XeF₂ on the chlorinated rutile TiO₂(110) surface carrying 2.6 terminal and 2.6 bridging Cl atoms per nm², coverage 0.87 per nm², reacted: split into Xe (unbound) and 2 × F (on Ti), 2 Xe-F bonds opened by RPBE-D3//r2SCAN+rVV10 (remark: not checked against measurements; depends on the slab's thickness; other products may be lower) -> ΔE_ads, reactive, from the gas phase (exothermic < 0) -3.34 eV
adsorbed HBr on the hydroxylated (1̄11) surface of monoclinic ZrO₂, with 4.5 bridging OH groups per nm², coverage 0.75 per nm², reacted: split into Br (on Zr) and H (on O), 1 Br-H bond opened by HSE06-D3//r2SCAN+rVV10 (remark: not checked against measurements; other products may be lower) -> ΔE_ads, reactive, from the gas phase (exothermic < 0) -2.11 eV
H₂O₂ adsorbate on dimerized Si₀.₅Ge₀.₅(100), 2×1 reconstruction, every dimer atom carrying exactly one Cl, coverage 0.82 per nm², reacted: split into 2 × OH (on Si), 1 O-O bond opened by r2SCAN+rVV10 (remark: not checked against measurements; one random arrangement of the alloy; other products may be lower) -> ΔE_ads, reactive, from the gas phase (exothermic < 0) -4.40 eV
SiMe3(NMe2) adsorbed on bare TiN(111), ending in Ti, coverage 1.08 per nm², reacted: split into SiC4H10N (on Ti), 2 × H (on Ti) and CH3 (on Ti), 1 Si-C and 2 C-H bonds opened by rev-vdW-DF2 (remark: the same calculation in r2SCAN+rVV10 missed its lab check; other products may be lower) -> ΔE_ads, reactive, from the gas phase (exothermic < 0) -4.97 eV
BuPO3H2 adsorbed on Si(100)-(2×1), with one Cl on each dimer atom, coverage 0.42 per nm², reacted: 1 of its O on 1 Si, Cl came loose from the slab, and in the surface 1 Si-Cl bond opened by r2SCAN+rVV10 (remark: not checked against measurements; other products may be lower) -> ΔE_ads, reactive, from the gas phase (exothermic < 0) -0.91 eV
tBuOH adsorbed on bare monoclinic HfO2(-111), coverage 0.76 per nm², reacted: split into C4H9O (on Hf) and H (on O), 1 O-H bond opened by rev-vdW-DF2//r2SCAN+rVV10 (remark: other products may be lower) -> ΔE_ads, reactive, from the gas phase (exothermic < 0) -1.67 eV
HCl on amorphous Si₃N₄ bearing NH₂ and NH at 4.3 and 4.3 per nm², respectively, coverage 0.86 per nm², reacted: split into Cl (unbound) and H (on N), 1 Cl-H bond opened by rev-vdW-DF2//r2SCAN+rVV10 (remark: not checked against measurements; one small patch, and a learned potential made the glass; the surface is metastable, as it has a lower form; other products may be lower) -> ΔE_ads, reactive, from the gas phase (exothermic < 0) -1.33 eV
SiH₂Cl₂ adsorbed on bare hexagonal La₂O₃(0001), coverage 0.83 per nm², reacted: split into SiH2Cl (on La and O) and Cl (on La), 1 Si-Cl bond opened by HSE06-D3//r2SCAN+rVV10 (remark: not checked against measurements; other products may be lower) -> ΔE_ads, reactive, from the gas phase (exothermic < 0) -2.70 eV
H₂ on the bare ruthenium (0001) surface, coverage 0.99 per nm², reacted: split into 2 × H (on Ru), 1 H-H bond opened by vdW-DF2 (remark: the same calculation in r2SCAN+rVV10 missed its lab check; other products may be lower) -> ΔE_ads, reactive, from the gas phase (exothermic < 0) -0.63 eV
O₃ on α-cristobalite SiO₂ (101) with 4.9 CH₃ groups bonded to Si per square nanometre, coverage 0.61 per nm², reacted: CH3O3 (with CH3 from the surface, on Si) by rev-vdW-DF2//r2SCAN+rVV10 (remark: not checked against measurements; other products may be lower) -> ΔE_ads, reactive, from the gas phase (exothermic < 0) -2.59 eV
H2S adsorbed on bare RuAl(110), coverage 1.00 per nm², reacted: split into S (on Al and Ru) and 2 × H (on Ru), 2 S-H bonds opened by vdW-DF2 (remark: the same calculation in r2SCAN+rVV10 missed its lab check; other products may be lower) -> ΔE_ads, reactive, from the gas phase (exothermic < 0) -2.44 eV
SiI4 adsorbed on bare Cu(111), coverage 1.14 per nm², reacted: split into SiI (on Cu) and 3 × I (on Cu), 3 I-Si bonds opened by vdW-DF2 (remark: the same calculation in r2SCAN+rVV10 missed its lab check) -> ΔE_ads, reactive, from the gas phase (exothermic < 0) -2.37 eV
EtSH adsorbed on hydroxylated wurtzite ZnO(10-10), with 3.0 terminal OH, 3.0 bridging OH and 3.0 H2O per nm², coverage 0.75 per nm², reacted: split into C2H5S (on Zn) and OH2 (with OH from the surface, unbound), 1 S-H bond opened by ωB97M-V//r2SCAN+rVV10 (remark: not checked against measurements; other products may be lower) -> ΔE_ads, reactive, from the gas phase (exothermic < 0) -0.84 eV
AlMe3 adsorbed on bare α-MoO3(010), coverage 0.77 per nm², reacted: its Al on 2 O, rearranged, and in the adsorbate 1 Al-C bond opened and 1 C-C bond formed by r2SCAN+rVV10 (remark: not checked against measurements; electrons probably enter the slab's conduction band, so it's sensitive to the cell and method; counts from the monomer, though the vapour can be largely dimers; other products may be lower) -> ΔE_ads, reactive, from the gas phase (exothermic < 0) -3.35 eV
CF2 adsorbed on bare β-Ga2O3(010), coverage 0.73 per nm², reacted: split into CF (on Ga and O) and F (on Ga), 1 C-F bond opened by rev-vdW-DF2//r2SCAN+rVV10 (remark: not checked against measurements; the surface is metastable, as it has a lower form; other products may be lower) -> ΔE_ads, reactive, from the gas phase (exothermic < 0) -4.10 eV
HfCl₄ precursor or reactant on an unpassivated α-Al₂O₃(0001) surface, coverage 0.73 per nm², reacted: split into HfCl3 (on Al and O) and Cl (on Al), 1 Hf-Cl bond opened by ωB97M-V//r2SCAN+rVV10 (remark: not checked against measurements; other products may be lower) -> ΔE_ads, reactive, from the gas phase (exothermic < 0) -4.58 eV